Simulation summary

Calculations on a (10-1) slab of Ni4Ge3Si [Pm] (Ge termination above Ge and Ni and, on the other side, Ge termination above Si) with DFT (r2SCAN) yield a mean surface energy of 1.56 J/m² and a mean tensile surface stress averaged over directions of 2.9 N/m.
With DFT (r2SCAN), we obtain for a (011) slab of Ga3Ir2NiZr2Hf [Amm2] (Ga termination above ZrNiGa, Ga, Ir and Hf and, on the other side, Ir termination above Zr) a mean surface energy of 2.18 J/m² and a mean tensile surface stress averaged over directions of 0.2 N/m.
Calculations on a (10-11) slab of C14 Laves phase Cu3Mg2Si (a half layer of MgCu termination above Si and, on the other side, a half layer of MgCu termination above Mg) with DFT (r2SCAN) yield a mean surface energy of 1.51 J/m² and a mean tensile surface stress averaged over directions of 1.2 N/m.
With DFT (r2SCAN), we obtain for a (100) slab of Ho3PrS6 [P21/m] (S termination above Ho and, on the other side, S termination above Ho and S) a mean surface energy of 0.84 J/m² and a mean tensile surface stress averaged over directions of 0.1 N/m.
With DFT (r2SCAN), we obtain for a (100) slab of Cu3Ni [Pm-3m] (NiCu termination above 2 Cu and, on the other side, 2 Cu termination above NiCu) a mean surface energy of 1.99 J/m² and a mean tensile surface stress averaged over directions of 2.1 N/m.
Calculations on a (10-11) slab of PdAg3F8 [R-3m] (2 F termination above F and, on the other side, F termination above 2 Ag) with DFT (r2SCAN) yield a mean surface energy of 0.49 J/m² and a mean tensile surface stress averaged over directions of 0.8 N/m.
With DFT (r2SCAN), we obtain for a (100) slab of Al8Cr4Tb [I4/mmm] (Al termination above Al and 4 Cr and, on the other side, TbAl4 termination above Al) a mean surface energy of 1.50 J/m² and a mean tensile surface stress averaged over directions of 0.9 N/m.
Calculations on a (001) slab of Sn2Ni2Mg [Pmmn] (a half layer of Ni termination above Sn and, on the other side, a half layer of Ni termination above MgSn) with DFT (r2SCAN) yield a mean surface energy of 1.24 J/m² and a mean tensile surface stress averaged over directions of 0.1 N/m.
Calculations on a (0001) slab of Ga3Ni4Mn [R-3m] (a half layer of Ni termination above Ga) with DFT (r2SCAN) yield a mean surface energy of 1.53 J/m² and a mean tensile surface stress averaged over directions of 2.3 N/m.
With DFT (r2SCAN), we obtain for a (100) slab of full-Heusler GaVFe2 (2 Fe termination above VGa and, on the other side, VGa termination above 2 Fe) a mean surface energy of 2.35 J/m² and a mean tensile surface stress averaged over directions of 3.8 N/m.
With DFT (r2SCAN), we obtain for a (001) slab of NbTi2P [Cmcm] (a half layer of Ti termination above Ti and, on the other side, a half layer of Ti termination above NbP) a mean surface energy of 2.67 J/m² and a mean tensile surface stress averaged over directions of 1.8 N/m.
Calculations on a (101) slab of stannite-type HgCu2GeS4 (a half layer of Hg termination above S) with DFT (r2SCAN) yield a mean surface energy of 0.45 J/m² and a mean tensile surface stress averaged over directions of -0.3 N/m.
With DFT (r2SCAN), we obtain for a (101) slab of RhFeSr3O7 [I4mm] (a half layer of Sr termination above O, Sr and O) a mean surface energy of 1.11 J/m² and a mean tensile surface stress averaged over directions of 1.6 N/m.
With DFT (r2SCAN), we obtain for the (001) surface of CaIrGe3 [I4mm] (ending in half a plane of Ca over Ge and, on the other side, ending in half a plane of Ca over Ir) a mean surface energy of 1.35 J/m² and a mean tensile surface stress averaged over directions of 0.7 N/m.
Calculations on a (101) slab of AlPt7Ca2P3 [I-4m2] (Pt termination above P, Pt, Pt, Pt, P, Pt and P and, on the other side, Ca termination above Pt, Al, Pt, Ca and P) with DFT (r2SCAN) yield a mean surface energy of 1.38 J/m² and a mean tensile surface stress averaged over directions of 1.5 N/m.
With DFT (r2SCAN), we obtain for a (011) slab of Pd5La3Si [Imma] (2 Pd termination above LaPd2 and, on the other side, LaPd2 termination above LaSi) a mean surface energy of 1.24 J/m² and a mean tensile surface stress averaged over directions of 0.6 N/m.
Calculations on a (301) slab of CdAg2GeO4 [I-4] (a half layer of O termination above Ag, O and Cd and, on the other side, O termination above a half layer of O and Ag) with DFT (r2SCAN) yield a mean surface energy of 0.71 J/m² and a mean tensile surface stress averaged over directions of 0.3 N/m.
Calculations on a (101) slab of Nb2La3N5Se2 [I4/mmm] (NbN termination above N and, on the other side, Se termination above La) with DFT (r2SCAN) yield a mean surface energy of 1.16 J/m² and a mean tensile surface stress averaged over directions of 1.7 N/m.
With DFT (r2SCAN), we obtain for a (100) slab of InNbRu2 [Fm-3m] (2 Ru termination above NbIn and, on the other side, NbIn termination above 2 Ru) a mean surface energy of 2.80 J/m² and a mean tensile surface stress averaged over directions of 3.1 N/m.
With DFT (r2SCAN), we obtain for a (10-11) slab of AlTi2C [R3m] (Ti termination above C and, on the other side, Ti termination above Al) a mean surface energy of 2.53 J/m² and a mean tensile surface stress averaged over directions of 0.6 N/m.
With DFT (r2SCAN), we obtain for a (130) slab of P2Se2O9 [Cc] (2 O termination above O and PO and, on the other side, O termination above 2 O) a mean surface energy of 0.39 J/m² and a mean tensile surface stress averaged over directions of 0.2 N/m.
Calculations on a (011) slab of PtNi3Si4 [Pm] (2 Si termination above 2 Ni and, on the other side, Si termination above Si and NiPt) with DFT (r2SCAN) yield a mean surface energy of 1.58 J/m² and a mean tensile surface stress averaged over directions of 0.4 N/m.
With DFT (r2SCAN), we obtain for the (110) surface of Mg3Sn2O7 [Cmc21] (ending in O over Mg and O and, on the other side, ending in O over Sn) a mean surface energy of 1.66 J/m², a filled surface states above valence top of 0.59 eV, an empty surface states below conduction bottom of 0.32 eV and a mean tensile surface stress averaged over directions of 0.2 N/m.
With r2SCAN+U+rVV10, we obtain for a (1-10) slab of CoC8O4F4·4H2O [P-1] (a half layer of O termination above H) a mean surface energy of 0.31 J/m² and a mean tensile surface stress averaged over directions of 0.4 N/m.